First-principles data

With DFT-r2SCAN, we obtain for NbMn6Ir6 intermetallic (space group #65) a theoretical electronic band gap of 0.00 eV.